We ran PBEsol on Ta3V2Si4 [No. 14] and found that its electronic density of states near the Fermi level (within about 0.4 eV) is 0.645 states/eV per atom.
We ran r2SCAN on Pb3Sn2HgTe6 [C2/m] and found that its electronic density of states near the Fermi level (within about 0.4 eV) is 0.249 states/eV per atom.
When PbAlPd2 [No. 14] is calculated with vdW-DF3-opt1, the electronic density of states near the Fermi level (within about 0.4 eV) is 0.347 states/eV per atom.
When Ga2Ru8TaZr5 [No. 10] (ε_biax = +0.8% in the (100) plane) is calculated with HISS, the electronic density of states near the Fermi level (within about 0.4 eV) is 0.235 states/eV per atom.
We ran r2SCAN on In9Ir2Ca [No. 191] and found that its electronic density of states near the Fermi level (within about 0.4 eV) is 0.280 states/eV per atom.
We ran r²SCAN+SOC on Sc5Ge3 [No. 193] (ε_biax = +1.5% in the (0001) plane) (remark: doubtful: the average over energy may be far from the value at the Fermi level itself, and can even change the other way) and found that its electronic density of states near the Fermi level (within about 0.4 eV) is 0.611 states/eV per atom.
We ran LAK on Cu4Se3 [I41/amd] (remark: doubtful: the average over energy may be far from the value at the Fermi level itself, and can even change the other way) and found that its electronic density of states near the Fermi level (within about 0.4 eV) is 0.394 states/eV per atom.
We ran r²SCAN+rVV10 on Nb2MoReSe8 [P3m1] (-2% biaxial strain in the (0001) plane) and found that its electronic density of states near the Fermi level (within about 0.4 eV) is 0.532 states/eV per atom, its E_strain is 11.82 meV/atom and its mean in-plane stress σ∥ (positive = tensile) is -4.279 GPa.
When IrNbPb2O6 [No. 123] (P4/mmm ordered phase, 67% dissimilar pairs) is calculated with LDA, the electronic density of states near the Fermi level (within about 0.4 eV) is 0.186 states/eV per atom.
We ran HSE12s on WTa2Si3C6 [No. 156] and found that its electronic density of states near the Fermi level (within about 0.4 eV) is 0.189 states/eV per atom.
We ran BEEF-vdW on Mg2Hg5Te7 [No. 166] (remark: doubtful: the average over energy may be far from the value at the Fermi level itself, and can even change the other way) and found that its electronic density of states near the Fermi level (within about 0.4 eV) is 0.460 states/eV per atom.
When Np2Te5 [No. 137] (uniaxial strain ε = +0.5% along [110]) is calculated with PBEsol, the electronic density of states near the Fermi level (within about 0.4 eV) is 1.974 states/eV per atom, the degree of spin polarisation around EF is 87.47 %, the E_strain is 0.090 meV/atom and the axial stress under uniaxial loading (tensile positive) is 0.264 GPa.
We ran vdW-DF3-opt1 on Al3PtTiTa [No. 186] and found that its electronic density of states near the Fermi level (within about 0.4 eV) is 0.708 states/eV per atom.
When Ta2Hf2Se7Te [No. 6] is calculated with LDA, the electronic density of states near the Fermi level (within about 0.4 eV) is 0.401 states/eV per atom.
When Pt5Se9Te [No. 8] is calculated with LDA, the electronic density of states near the Fermi level (within about 0.4 eV) is 0.302 states/eV per atom.
We ran optB88-vdW on Re2WS2Se2Te2 [No. 156] and found that its electronic density of states near the Fermi level (within about 0.4 eV) is 0.543 states/eV per atom.
When FeCa3N3 [No. 63] is calculated with LDA, the electronic density of states near the Fermi level (within about 0.4 eV) is 0.533 states/eV per atom, the degree of spin polarisation around EF is -4.15 % and the maximum atom-resolved spin moment is 1.352 μB.
We ran HSE06 on Ag3ZnCu2Lu6 [No. 107] and found that its electronic density of states near the Fermi level (within about 0.4 eV) is 0.511 states/eV per atom.
When GaAlPd5Ca [No. 63] is calculated with r²SCAN-L, the electronic density of states near the Fermi level (within about 0.4 eV) is 0.339 states/eV per atom.
When AlFe2RuC [No. 123] (magnetic ordering: UUD) is calculated with WC, the electronic density of states near the Fermi level (within about 0.4 eV) is 0.900 states/eV per atom, the degree of spin polarisation around EF is -12.57 % and the maximum atom-resolved spin moment is 1.083 μB.
We ran vdW-DF2 on SbB7P6As2 [No. 156] and found that its electronic density of states near the Fermi level (within about 0.4 eV) is 0.061 states/eV per atom.
When Sc3Ni2Cu [P-3m1] is calculated with r²SCAN+rVV10, the electronic density of states near the Fermi level (within about 0.4 eV) is 0.657 states/eV per atom.
When Al2Cu12MgLi [No. 44] (ε_biax = -0.8% in the (010) plane) is calculated with PBEsol, the electronic density of states near the Fermi level (within about 0.4 eV) is 0.268 states/eV per atom, the E_strain is 1.448 meV/atom and the mean in-plane stress σ∥ (positive = tensile) is -2.361 GPa.
When MoNb2TaC4 [No. 1] (ordered, space group Cm) is calculated with PBEsol (remark: doubtful: the cells may differ in a second way, such as a distortion that only some of them made, so their differences needn't come from the stated change), the electronic density of states near the Fermi level (within about 0.4 eV) is 0.334 states/eV per atom and the configurational energy (C2/m ordering taken as zero) is -1.065 meV/atom.